DFT results

PBEsol gives Ba3Ga2O6 (space group I4/mmm) a hole effective mass (harmonic mean over directions) of 1.152 m_e, a G_Hill of 48.35 GPa, a Young's modulus (Voigt–Reuss–Hill average) of 126.1 GPa, an elastic stiffness c11 of 155.9 GPa and an elastic stiffness c12 of 115.9 GPa. LDA gives monoclinic K2MgSTe2Zn (space group Cm) (remark: doubtful) a hole effective mass (harmonic mean over directions) of 0.461 m_e. optB88-vdW predicts that trigonal HfPtSe6Ti (space group P312) has a hole effective mass (harmonic mean over directions) of 0.330 m_e. r2SCAN predicts that monoclinic HfS5SeSn2 (space group Cm) (remark: doubtful) has a hole effective mass (harmonic mean over directions) of 0.402 m_e. rev-vdW-DF2 gives orthorhombic Ca2MgS3 (space group Immm) a hole effective mass (harmonic mean over directions) of 0.509 m_e. vdW-DF-cx predicts that LuSbO4 (space group Cmmm) has a hole effective mass (harmonic mean over directions) of 2.550 m_e. SCAN predicts that tetragonal BiCa2Rb2Sb (space group P4mm) (remark: doubtful) has a hole effective mass (harmonic mean over directions) of 2.567 m_e. r2SCAN predicts that Mg2Ag2Ga2SeS5 (space group P1) has a hole effective mass (harmonic mean over directions) of 1.127 m_e, a highest zone-center phonon frequency of the computed cell of 392.7 cm-1 and an energy relative to the composition-weighted average of MgAgGaSe3 and MgAgGaS3 in their Cm forms of -4.605 meV per atom. MVS gives trigonal InPSr (space group P3m1) a hole effective mass (harmonic mean over directions) of 0.244 m_e. rev-vdW-DF2 predicts that orthorhombic AtCl2Li3 (space group Imm2) (remark: doubtful) has a hole effective mass (harmonic mean over directions) of 0.888 m_e. GFN1-xTB (tight binding) gives tetragonal Cu2HgI4 (space group P-42m) (remark: doubtful) a hole effective mass (harmonic mean over directions) of 1.581 m_e. PBEsol gives orthorhombic BiNbO4 (space group Pbcn) a hole effective mass (harmonic mean over directions) of 1.014 m_e. r2SCAN gives tetragonal F2Sr2Te2Zn (space group P-4m2) (remark: doubtful) a hole effective mass (harmonic mean over directions) of 0.820 m_e. HISS predicts that Au2MnGeS4 (space group I-4) has a hole effective mass (harmonic mean over directions) of 0.915 m_e and a maximum site-projected spin moment of 4.515 μB. HLE17 predicts that LaBiAl2O6 (space group R3) (remark: doubtful) has a hole effective mass (harmonic mean over directions) of 3.190 m_e. TASK predicts that rhombohedral Br2FrK (space group R-3m) (remark: doubtful) has a hole effective mass (harmonic mean over directions) of 1.852 m_e.